a-InGaZnO4, O atom (bonded to 1 In, 1 Ga and 2 Zn; 2.99 Å from the defect) at an O vacancy holding one H (charge -1; as H on metal; the missing O was bonded to 2 In and 2 Zn; nearest metals Zn at 1.6 Å, Zn at 2.2 Å, In at 2.3 Å, In at 2.6 Å and Zn at 3.1 Å) / DFT-r2SCAN (remark: not checked against measurements; a learned potential made the glass; it may ionize in a larger cell; metals trap two of the electrons, and in HSE06 such forms are almost never as stable as charge +1; includes a lasting rearrangement of the glass; without the cell's charged background, about 0.2 eV higher per unit of positive charge; with the core hole its sign may differ) / initial-state O 1s binding-energy shift (relative to its element's mean in the defect-free film) 0.47 eV / initial-state O 1s binding-energy shift (relative to the same atom without the defect) 0.16 eV